First-principles data

- amorphous SiO2 slab bearing 4.1 OH per square nanometer of surface, band of the Si-C stretch of CH2 bonded to C and Si (mixed with the skeletal bend at Si bonded to C, two Cl and O; symmetric Si-O stretch of O bonded to two Si; one mode per cell) at the reacting site after the step O-H* + Si(nPr)Cl3 → O-Si(nPr)Cl2* + HCl, 1.5 nm² cell: DFT (PBEsol) (remark: not checked against measurements; one small patch, and a learned potential made the glass; the product may have lower forms; rough, from few k-points) integrated IR absorption intensity per cell, summed over both in-plane polarisations 8.6 km/mol